DFT results

formula	case	theory	remark	valence band maximum below the vacuum level [eV]
GaSBr	nanosheet, under an in-plane biaxial strain of +1%	PBEsol+SOC	-	6.4
YCl3	nanosheet, under an in-plane biaxial strain of -0.75%	HSE06@PBE	-	9.4
GaTe	sheet	DFT (PBE)	-	5.3
Sn3SSe3Te2	nanosheet	r²SCAN+rVV10	doubtful	5.8
WSe2	sheet, +1% biaxial strain in its plane	HSE03	-	5.5
LaYGeI2	sheet, +1.5% biaxial strain in its plane	DFT (r2SCAN)	doubtful	5.1
GeBiSbS4	nanosheet, under an in-plane biaxial strain of +2%	DFT (LDA)	doubtful	5.8
PtTiS3Se	nanosheet	HSE03	doubtful	6.4
TlF	nanosheet	DFT (PBEsol)	-	5.8
SnO	sheet, +2.4% biaxial strain in its plane	DFT (PBE)	-	5.3
ordered Sb2Se1.5Te1.5	nanosheet, under an in-plane biaxial strain of +1.5%	HSE06@PBE	-	5.4
InOCl	nanosheet, under an in-plane biaxial strain of +2.4%	DFT (PBE)	-	7.8
ordered InTe0.25Se0.25S0.5	nanosheet	HSE06@PBE	doubtful	6.1
GeSb2Se4	nanosheet, uniaxially strained in-plane by +2%, normal to a shortest lattice vector, remaining dimensions unchanged	DFT (r2SCAN)	doubtful	5.0
ZrSSe	nanosheet	hybrid DFT (HSE06)	-	6.3
Bi5SbTe9	nanosheet, under an in-plane biaxial strain of +1%	DFT (LDA)	-	5.5